First-principles data

At the r²SCAN level, La2Si (space group P-62m) shows a resistivity–mean free path product along the worst axis of 53.9 ×10⁻¹⁶ Ω m².
At the r²SCAN level, Cu3(PF6)F6 (space group Im-3m) shows a C11 of 173 GPa, a C12 of 45.3 GPa and a C44 of 17.6 GPa.
According to r²SCAN, Yb3BiRu4O14 (space group R-3m) has a resistivity–mean free path product along the worst axis of 54.7 ×10⁻¹⁶ Ω m² and a spin polarisation of the current of 53 %.
According to r²SCAN, RbTbMo2O8 (space group P-3m1) has a cell volume per atom of 20.0 Å^3/atom.
At the r2SCAN+rVV10 level, CsGdCdSe3 (space group Cmcm) shows a slope of Eg versus pressure of 21.0 meV/GPa, a calculated slope of Eg versus the natural logarithm of volume of -0.53 eV, a calculated logarithmic volume derivative of the minimum direct bandgap of -0.71 eV, a log-log slope of magnetic moment versus volume of 0.01 and a bulk modulus −V(∂P/∂V) of 25.1 GPa.
According to r2SCAN+rVV10, GaS (space group R-3m) has an average Bader charge of Ga of 0.88 e and an average Bader charge of S of -0.88 e.
According to r²SCAN, Sr2ZnSbO6 (space group R-3) has an electric field gradient Vzz at O of 9.66 ×10²¹ V/m², a ηQ(O) of 0.05, an abs(CQ) for O of 5.98 MHz and a frequency of the uppermost O NQR line of 1.79 MHz.
According to r2SCAN+rVV10, Bi2SbTe3 (space group P-3m1) has a Bi 6s electron count per atom (filled states) of 1.9, a barycentre of the filled part of the Bi 6s band referenced to the Fermi energy of -11.09 eV, a Bi 6p electron count per atom (filled states) of 2.9, a barycentre of the filled part of the Bi 6p band referenced to the Fermi energy of -3.21 eV, a Sb 5s electron count per atom (filled states) of 1.9 and a barycentre of the filled part of the Sb 5s band referenced to the Fermi energy of -9.44 eV.